DFT results

- Al₄₀O₆₀ glass, native Al interstitial (Alᵢ): HSE06 hybrid DFT (remark: this method failed its lab check; a learned potential made the glass) standard deviation of the (+3/+2) trap level above E_V among sites 0.25 eV, standard deviation of the (+2/+1) trap level above E_V among sites 0.30 eV, standard deviation of the (+3/+1) trap level above E_V among sites 0.13 eV
- Si₃₃.₃₃O₆₆.₆₇ glass, S-on-O substitution (SO): HSE06 hybrid DFT (remark: this method failed its lab check; a learned potential made the glass; HSE06 spreads holes too much in silica; often metastable) standard deviation of the (0/-1) trap level above E_V among sites 0.27 eV